Fe7 Ni1 (C2/m), (001) in-plane biaxial strain of +1%; LDA; near-Fermi-level density of states (DOS, window half-width ≈ 0.2 eV) 1.197 states/eV per atom; spin polarization P close to the Fermi level 9.21 %; maximum site-projected spin moment 2.014 μB; energy difference ΔE with respect to the unstrained lattice 2.854 meV atom⁻¹; mean in-plane stress (negative in compression) 4.563 GPa
InGa2PAs2 (P3m1); GFN1-xTB (tight binding); average volume per atom 24.2 Å³ per atom
scheelite-type ZrSiO4; WC; calculated minimum direct energy gap 4.312 eV
Nb1 O8 Ru3 (Cmmm), -4.5% axial strain in the [100] direction; revPBE; average volume per atom 11.0 Å³ per atom
Co5Cu (P-3m1), +1.6% biaxial strain in the (0001) plane; MACE-MPA-0 (machine-learned potential); energy difference ΔE with respect to the unstrained lattice 6.870 meV atom⁻¹; mean in-plane stress (negative in compression) 5.952 GPa
Al1 N1, 2D sheet, uniaxial ε = -1.6% along the shortest lattice translation; PBE; conduction band minimum below the vacuum level 2.38 eV
O6 Sn1 Sr2 Ti1 (I4/m), +2% axial strain in the [001] direction; SevenNet-l3i5 (machine-learned potential); energy difference ΔE with respect to the unstrained lattice 3.190 meV atom⁻¹; longitudinal stress in uniaxial tension (+) or compression (−) 3.850 GPa
Al1 Ga1 Li2 O4 (C2/m), under biaxial strain of +2% in the (001) plane, other dimensions fixed; PBE; nearest-neighbor distance averaged over all atoms 2.004 Å; shortest center-to-vertex distance in the Al coordination polyhedron 1.941 Å; maximum distance from Al to its first-shell neighbors 1.975 Å
Hf1 N5 Ti4 (Immm), under 8 GPa pressure; PBE; average volume per atom 9.8 Å³ per atom
Mn2 O6 Pb1 Zr1 (R3); PBEsol; ΔHf -2.06 eV per atom
In2AlSbAs2 (P3m1), -0.8% biaxial strain in the (0001) plane; PBEsol (remark: without LO-TO splitting); highest-frequency Γ mode without LO–TO splitting 342 cm⁻¹
Al1 Ga1 In1 P3 (P3m1); GFN1-xTB (tight binding); Voigt–Reuss–Hill shear modulus 33.74 GPa; E_VRH 87.39 GPa; elastic constant C11 120.7 GPa; elastic constant C12 47.32 GPa; elastic constant C13 42.04 GPa; elastic constant C33 136.3 GPa
Mn1 Ni2 P2 Sc1 (Pmn2_1), (001) in-plane biaxial strain of +2%; PBEsol; magnetization M 0.58 μB per atom
rock-salt SnAs (Fm-3m); r²SCAN; average volume per atom 23.8 Å³ per atom
Ca1 Cd1 Cl4, 2D sheet; MACE-MPA-0 (machine-learned potential); lowest Γ-point phonon frequency excluding acoustic modes (imaginary reported as negative) 54.83 cm⁻¹
VReS2Te2 (P-6m2); PBE+D3(BJ); average volume per atom 18.7 Å³ per atom
Mo1 Se1 Te1 (P-3m1), under biaxial strain of +2.4% in the (0001) plane, other dimensions fixed; PBE0@PBE; calculated minimum direct energy gap 2.215 eV
Mg1 N2 Sn1 (P3m1); PET-MAD-S 1.6 (machine-learned potential); average volume per atom 14.1 Å³ per atom
Mo1 N2 W1 (Pmm2), -0.75% axial strain in the [010] direction; r2SCAN+rVV10; average volume per atom 10.1 Å³ per atom
Mn1 N2 Na4 S1 (P4/mmm); PBEsol; average volume per atom 15.1 Å³ per atom
rutile SnO2 (P4_2/mnm), -0.75% axial strain in the [001] direction; PBE; calculated minimum direct energy gap 0.688 eV; vs observed: unstrained SnO2 (tetragonal, P42/mnm): band gap = 3.6 eV
Ca2 Pb3 Si3 (P-4m2); PET-MAD-S 1.6 (machine-learned potential); average volume per atom 24.1 Å³ per atom
W3N8 (Cmmm), -1% biaxial strain in the (100) plane; PBE; maximum distance from W to its first-shell neighbors 2.252 Å; strain perpendicular to the (100) plane 0.539 %
O4 Sn1 V1 (Cmmm); PBE+U; maximum site-projected spin moment 1.032 μB